Compound	Space group	Method	Remark	E_mix (ref. BaZnBO₃F and BaMgBO₃F, both P6̄) [meV/atom]
Ba₃MgZn₂B₃O₉F₃	R3	vdW-DF-cx	doubtful: it includes the strain energy of another functional's geometry	-1.076
Ba₃Mg₂ZnB₃O₉F₃	R3	LDA+U	-	1.240